Task: estimate the r²SCAN result for Mg6SnSi2 (Immm, No. 71) (NM calculation).
Answer: volume per atom 22.7 A^3/atom

Q: What does r2SCAN with independent particles and HSE06's gap, at 589 nm give for Rb2OTe (P321, No. 150)?
A: The birefringence at 589 nm (if below the direct band gap) is 0.053 and the refractive index at 589 nm (for photon energies below the direct gap) is 2.06.

Q: What does r2SCAN+rVV10 give for TaO2 (I41/amd)?
A: The formation energy per atom is -2.83 eV atom⁻¹.

Task: estimate the r²SCAN result for Tl2Ni3S4 (Fmmm, No. 69).
Answer: optical dielectric constant 10.49, min. optical phonon freq. 27 1/cm, highest zone-centre phonon wavenumber with the longitudinal-optical (LO) correction 376 1/cm, largest principal refractive index 3.38 and average Ni BEC -0.14 e